Simulation summary

- P21/c Hf0.5Zr0.5O2 with 6.25% of the cations replaced by Er, charge-balanced by O vacancies at 1.56% site concentration, in-plane lattice fixed to the polar phase's (001) plane at 0% biaxial strain, most stable orientation of this phase, one Hf15Zr15Er2O63 special quasirandom structure: r2SCAN+rVV10 (remark: not checked against measurements) shortest pseudocubic lattice parameter 5.054 Å, intermediate pseudocubic lattice constant 5.261 Å, length of the longest pseudocubic cell edge 5.293 Å
- polar orthorhombic (Pca21) HfO2 with Ba on 3.12% of the cation sites and compensating vacancies on 1.56% of the O sites, clamped to the polar phase's (111) plane at 0% biaxial strain, in its own lowest orientation, one quasi-random Hf31BaO63 cell: r2SCAN (remark: not checked against measurements) shortest pseudocubic lattice parameter 5.034 Å, intermediate pseudocubic lattice constant 5.084 Å, length of the longest pseudocubic cell edge 5.268 Å
- Ga-doped antipolar orthorhombic Pbca Hf0.5Zr0.5O2 with 18.8% Ga on the cation sites and 4.69% charge-compensating O vacancies on the O sites, 0 GPa, Hf13Zr13Ga6O61 quasirandom supercell, single configuration: PBEsol (remark: not checked against measurements) shortest pseudocubic lattice parameter 4.997 Å, intermediate pseudocubic lattice constant 5.039 Å, length of the longest pseudocubic cell edge 5.175 Å
- m-ZrO2 (space group P21/c) with substitutional Gd at 6.25% and Ce at 3.12% of cation sites plus charge-compensating vacancies at 1.56% of O sites, 0 GPa, Zr29Gd2CeO63 quasirandom supercell, single configuration: PBEsol (remark: not checked against measurements) shortest pseudocubic lattice parameter 5.160 Å, intermediate pseudocubic lattice constant 5.234 Å, length of the longest pseudocubic cell edge 5.314 Å
- cerium-doped tetragonal-phase ZrO2 (P42/nmc), doping level 25% of cation sites, 0 GPa, Zr24Ce8O64 quasirandom supercell, single configuration: HSE06 (remark: not checked against measurements) shortest pseudocubic lattice parameter 5.159 Å, intermediate pseudocubic lattice constant 5.166 Å, length of the longest pseudocubic cell edge 5.272 Å
- tetragonal (P42/nmc) HfO2 with Er on 6.25% of the cation sites and compensating vacancies on 1.56% of the O sites, clamped to the polar phase's (111) plane at +2% biaxial strain, in its own lowest orientation, one quasi-random Hf30Er2O63 cell: r2SCAN (remark: not checked against measurements; the tetragonal cell is distorted, and is tetragonal only on average) shortest pseudocubic lattice parameter 5.105 Å, intermediate pseudocubic lattice constant 5.113 Å, length of the longest pseudocubic cell edge 5.221 Å
- monoclinic P21/c HfO2 with 6.25% Sn substitution on the cation sublattice and 3.12% uncompensated vacancies on the O sublattice, 0 GPa, Hf30Sn2O62 quasirandom supercell, single configuration: r2SCAN+rVV10 (remark: not checked against measurements) shortest pseudocubic lattice parameter 5.067 Å, intermediate pseudocubic lattice constant 5.176 Å, length of the longest pseudocubic cell edge 5.267 Å
- antipolar orthorhombic (Pbca) Hf0.5Zr0.5O2 with Gd on 3.12% of the cation sites and F on 1.56% of the anion sites, stress-free, one quasi-random Zr16Hf15GdO63F cell: r2SCAN+rVV10 (remark: not checked against measurements) shortest pseudocubic lattice parameter 5.025 Å, intermediate pseudocubic lattice constant 5.082 Å, length of the longest pseudocubic cell edge 5.250 Å
- lutetium and tantalum co-doped HfO2, monoclinic P21/c polymorph, 6.25% and 6.25% of cation sites respectively, 0 GPa, Hf28Lu2Ta2O64 quasirandom supercell, single configuration: r2SCAN (remark: not checked against measurements) shortest pseudocubic lattice parameter 5.117 Å, intermediate pseudocubic lattice constant 5.185 Å, length of the longest pseudocubic cell edge 5.297 Å
- m-phase (P21/c) ZrO2 containing 12.5 at.% Y on a cation basis and compensating V_O on 3.12% of the O sites, with Y successively filling adjacent cation planes parallel to (001) of the polar phase, variable-cell relaxation to zero stress, Zr28Y4O62 supercell: HSE06 (remark: not checked against measurements) shortest pseudocubic lattice parameter 5.190 Å, intermediate pseudocubic lattice constant 5.224 Å, length of the longest pseudocubic cell edge 5.346 Å
- P21/c HfO2 with 6.25% of the cations replaced by In, charge-balanced by O vacancies at 1.56% site concentration, in-plane lattice fixed to the polar phase's (001) plane at 0% biaxial strain, most stable orientation of this phase, one Hf30In2O63 special quasirandom structure: r2SCAN (remark: not checked against measurements) shortest pseudocubic lattice parameter 5.040 Å, intermediate pseudocubic lattice constant 5.248 Å, length of the longest pseudocubic cell edge 5.289 Å
- HfO2:Al (Pca2₁, 6.25% cation-site substitution, 1.56% of O sites vacant for charge balance), in-plane lattice fixed to the polar phase's (111) plane at 0% biaxial strain, most stable orientation of this phase, one Hf30Al2O63 special quasirandom structure: PBEsol (remark: not checked against measurements) shortest pseudocubic lattice parameter 4.998 Å, intermediate pseudocubic lattice constant 5.021 Å, length of the longest pseudocubic cell edge 5.222 Å
- antipolar orthorhombic (Pbca) Hf0.5Zr0.5O2 with La on 6.25% of the cation sites and compensating vacancies on 1.56% of the O sites, clamped to the polar phase's (111) plane at -3% biaxial strain, in its own lowest orientation, one quasi-random Hf15Zr15La2O63 cell: r2SCAN+rVV10 (remark: not checked against measurements) shortest pseudocubic lattice parameter 4.986 Å, intermediate pseudocubic lattice constant 5.048 Å, length of the longest pseudocubic cell edge 5.215 Å
- Ge-doped monoclinic ZrO2 (P21/c) with 12.5% of cation sites substituted, 0 GPa, Zr28Ge4O64 quasirandom supercell, single configuration: PBEsol (remark: not checked against measurements) shortest pseudocubic lattice parameter 5.096 Å, intermediate pseudocubic lattice constant 5.126 Å, length of the longest pseudocubic cell edge 5.342 Å
- t-Hf0.5Zr0.5O2 (space group P42/nmc) with 6.25% Ge on cation sites and 3.12% uncompensated V_O per O site, 0 GPa, Hf15Zr15Ge2O62 quasirandom supercell, single configuration: r2SCAN (remark: not checked against measurements; the tetragonal cell has distorted in this method) shortest pseudocubic lattice parameter 5.081 Å, intermediate pseudocubic lattice constant 5.095 Å, length of the longest pseudocubic cell edge 5.221 Å
- antipolar Pbca ZrO2 co-doped with 6.25% Y on the cation sublattice and 3.12% F on the anion sublattice, 0 GPa, Zr30Y2O62F2 quasirandom supercell, single configuration: PBEsol (remark: not checked against measurements) shortest pseudocubic lattice parameter 5.039 Å, intermediate pseudocubic lattice constant 5.096 Å, length of the longest pseudocubic cell edge 5.263 Å
- HfO2 (Pbcn, SG 60) with strontium at 3.12% of cation sites, charge neutrality being kept by oxygen vacancies at 1.56% of oxygen sites, 0 GPa, Hf31SrO63 quasirandom supercell, single configuration: r2SCAN+rVV10 (remark: not checked against measurements) shortest pseudocubic lattice parameter 4.935 Å, intermediate pseudocubic lattice constant 5.205 Å, length of the longest pseudocubic cell edge 5.670 Å
- tetragonal HfO2 in P42/nmc with Gd at 6.25% and Si at 3.12% of the cation sites and O vacancies at 1.56% of the O sites for charge neutrality, 0 GPa, Hf29Gd2SiO63 quasirandom supercell, single configuration: r2SCAN+rVV10 (remark: not checked against measurements; the tetragonal cell is distorted, and is tetragonal only on average) shortest pseudocubic lattice parameter 5.075 Å, intermediate pseudocubic lattice constant 5.108 Å, length of the longest pseudocubic cell edge 5.162 Å
- Pbcn-phase HfO2 with Ce substituting 6.25% of the cations, in-plane lattice fixed to the polar phase's (001) plane at -2% biaxial strain, most stable orientation of this phase, one Hf30Ce2O64 special quasirandom structure: PBEsol (remark: not checked against measurements) shortest pseudocubic lattice parameter 4.944 Å, intermediate pseudocubic lattice constant 5.142 Å, length of the longest pseudocubic cell edge 5.728 Å
- monoclinic (P21/c) ZrO2 with uncompensated vacancies on 1.56% of the O sites, clamped to the polar phase's (001) plane at 0% biaxial strain, in its own lowest orientation, Zr32O63 cell: LDA (remark: not checked against measurements) shortest pseudocubic lattice parameter 5.016 Å, intermediate pseudocubic lattice constant 5.213 Å, length of the longest pseudocubic cell edge 5.223 Å
- Gd-doped antipolar orthorhombic Pbca Hf0.5Zr0.5O2 with 6.25% Gd on the cation sites and 1.56% charge-compensating O vacancies on the O sites, 0 GPa, Hf15Zr15Gd2O63 quasirandom supercell, single configuration: LDA (remark: not checked against measurements) shortest pseudocubic lattice parameter 4.987 Å, intermediate pseudocubic lattice constant 5.047 Å, length of the longest pseudocubic cell edge 5.209 Å
- t-ZrO2:Ba (P42/nmc) with 6.25% Ba on the cation sublattice and 3.12% charge-compensating V_O on the O sublattice, in-plane lattice fixed to the polar phase's (001) plane at -2% biaxial strain, most stable orientation of this phase, one Zr30Ba2O62 special quasirandom structure: LDA (remark: not checked against measurements; the tetragonal cell is distorted, and is tetragonal only on average) shortest pseudocubic lattice parameter 4.911 Å, intermediate pseudocubic lattice constant 5.149 Å, length of the longest pseudocubic cell edge 5.180 Å
- silicon-doped tetragonal-phase HfO2 (P42/nmc), doping level 6.25% of cation sites, in-plane lattice fixed to the polar phase's (111) plane at -1% biaxial strain, most stable orientation of this phase, one Hf30Si2O64 special quasirandom structure: PBEsol (remark: not checked against measurements; the tetragonal cell is distorted, and is tetragonal only on average) shortest pseudocubic lattice parameter 5.039 Å, intermediate pseudocubic lattice constant 5.072 Å, length of the longest pseudocubic cell edge 5.202 Å
- monoclinic (P21/c) Hf0.5Zr0.5O2 with Sc on 6.25% of the cation sites and compensating vacancies on 1.56% of the O sites, clamped to the polar phase's (001) plane at -1% biaxial strain, in its own lowest orientation, one quasi-random Hf15Zr15Sc2O63 cell: PBEsol (remark: not checked against measurements) shortest pseudocubic lattice parameter 4.984 Å, intermediate pseudocubic lattice constant 5.181 Å, length of the longest pseudocubic cell edge 5.319 Å